Q: What does rev-vdW-DF2 give for CH4 adsorbed on Al-terminated γ-TiAl(110) precovered with 10.2 CH3 per nm² (1.37 nm² cell) (remark: the surface itself rearranges; the layer rearranges into a lower form than its reference; may include a further rebuilding of the surface)?
A: The intra-adsorbate C–H bond length is 1.10 Å.